Calculated properties

When a slab model of the (110) surface of VPt3Zn2 (thickness ≈ 8 Å, indexed as {110} in the underlying tetragonal cell) is calculated with HSEsol, the work function is 4.86 eV.
When the (001) surface of HfMn4P2 (P42/mnm) (9.0 Å film) is calculated with HSEsol, the work function is 4.25 eV.